Computed values

crystal  case  functional  remark  length of the diffusive jump over the energy barrier [Å]  maximum net displacement of a glass atom in the jump over the barrier [Å]  single-jump Ea from the less stable side (coarser settings) [eV]  single-hop migration barrier from the deeper site (coarser settings) [eV]
GeS2 glass  one Kr atom, at one cell's bottleneck, in a ring of 12 Ge and 12 S atoms, centred 2.74 Å from the nearest atom of the undisturbed glass, closest contact Kr to S 3.21 Å  r²SCAN+rVV10  a learned potential made the glass  3.9  0.3  0.28  0.36
GeSe glass  one N2 molecule, at one cell's bottleneck, in a ring of 10 Ge and 6 Se atoms, centred 2.32 Å from the nearest atom of the undisturbed glass, closest contact N to Se 2.79 Å  r²SCAN+rVV10  a learned potential made the glass  9.2  0.3  0.66  1.18
Ta3N5 glass  one He atom, at one cell's bottleneck, in a ring of 5 Ta and 5 N atoms, centred 1.91 Å from the nearest atom of the undisturbed glass, closest contact He to Ta 2.10 Å  r²SCAN+rVV10  a learned potential made the glass; bonds of the glass change  2.7  0.8  0.06  1.14
MgAl2O4 glass  one Ne atom, at one cell's bottleneck, in a ring of 2 Al, 2 Mg and 4 O atoms, centred 1.2 Å from the nearest atom of the undisturbed glass, closest contact Ne to Mg 1.93 Å  r²SCAN+rVV10  a learned potential made the glass; bonds of the glass change  3.9  1.1  1.72  2.12